First-principles data

Within r²SCAN, U4Zr5C9 [C2/m] is found to have a maximum atomic magnetic moment μ<sub>max</sub> of 0.75 Bohr magnetons, a magnetisation μ<sub>0M</sub> of 0.00 T and an absolute spin polarisation at the Fermi level of 0.00 %.

Within r²SCAN, CoPdPt [P-3m1, #164] is found to have a maximum atomic magnetic moment μ<sub>max</sub> of 2.22 Bohr magnetons, a magnetisation μ<sub>0M</sub> of 0.00 T, an absolute spin polarisation at the Fermi level of 0.00 % and an energy advantage of parallel spin alignment over the best alternative arrangement of -12 meV per magnetic atom.

Li<sub>4</sub>CoFe<sub>3</sub>O<sub>8</sub> [Pmma, #51] was studied in r²SCAN, where its maximum atomic magnetic moment μ<sub>max</sub> equals 3.88 Bohr magnetons, its magnetisation μ<sub>0M</sub> equals 0.00 T and its energy advantage of parallel spin alignment over the best alternative arrangement equals -8 meV per magnetic atom.

orthorhombic CaVO<sub>3</sub> was studied in r²SCAN, where its maximum atomic magnetic moment μ<sub>max</sub> equals 0.82 Bohr magnetons, its magnetisation μ<sub>0M</sub> equals 0.22 T, its absolute spin polarisation at the Fermi level equals 100 % and its energy advantage of parallel spin alignment over the best alternative arrangement equals 5 meV per magnetic atom.

Zr<sub>3</sub>Al [Pm-3n, #223] was studied in r²SCAN (remark: the magnetic order is undecided), where its maximum atomic magnetic moment μ<sub>max</sub> equals 0.06 Bohr magnetons, its magnetisation μ<sub>0M</sub> equals 0.05 T, its absolute spin polarisation at the Fermi level equals 36 % and its energy advantage of parallel spin alignment over the best alternative arrangement equals 2 meV per magnetic atom.

Within r²SCAN, Ce16Cu2Zr3O40 [P-4] is found to have a maximum atomic magnetic moment μ<sub>max</sub> of 0.57 Bohr magnetons, a magnetisation μ<sub>0M</sub> of 0.00 T and an energy advantage of parallel spin alignment over the best alternative arrangement of -9 meV per magnetic atom.

Within r²SCAN, Rb<sub>5</sub>Ti<sub>8</sub>O<sub>18</sub> [Pm, #6] (remark: the magnetic order is undecided) is found to have a maximum atomic magnetic moment μ<sub>max</sub> of 0.17 Bohr magnetons, a magnetisation μ<sub>0M</sub> of 0.01 T, an absolute spin polarisation at the Fermi level of 41 % and an energy advantage of parallel spin alignment over the best alternative arrangement of -3 meV per magnetic atom.

Within r²SCAN, Ba<sub>4</sub>Sc<sub>14</sub>Zr<sub>7</sub>C<sub>14</sub> [P-3, #147] (remark: the magnetic order is undecided) is found to have a maximum atomic magnetic moment μ<sub>max</sub> of 0.07 Bohr magnetons, a magnetisation μ<sub>0M</sub> of 0.02 T and an absolute spin polarisation at the Fermi level of 29 %.

Within GGA-PBEsol, KNiV3O9 [P-6c2] is found to have a maximum atomic magnetic moment μ<sub>max</sub> of 1.43 Bohr magnetons, a magnetisation μ<sub>0M</sub> of 0.00 T and an energy advantage of parallel spin alignment over the best alternative arrangement of -2 meV per magnetic atom.

HfNbO₄ [P1̄] was studied in SCAN, where its maximum atomic magnetic moment μ<sub>max</sub> equals 0.43 Bohr magnetons, its magnetisation μ<sub>0M</sub> equals 0.00 T and its energy advantage of parallel spin alignment over the best alternative arrangement equals -12 meV per magnetic atom.

LaNi2Ru3 [P6/mmm] was studied in r²SCAN (remark: the magnetic order is undecided), where its maximum atomic magnetic moment μ<sub>max</sub> equals 0.33 Bohr magnetons, its magnetisation μ<sub>0M</sub> equals 0.13 T, its absolute spin polarisation at the Fermi level equals 6 % and its energy advantage of parallel spin alignment over the best alternative arrangement equals 3 meV per magnetic atom.

Within r2SCAN+rVV10, In<sub>2</sub>V<sub>3</sub>Cl<sub>8</sub> [R-3m, #166] (remark: the magnetic order is undecided) is found to have a maximum atomic magnetic moment μ<sub>max</sub> of 2.44 Bohr magnetons, a magnetisation μ<sub>0M</sub> of 0.00 T and an energy advantage of parallel spin alignment over the best alternative arrangement of -40 meV per magnetic atom.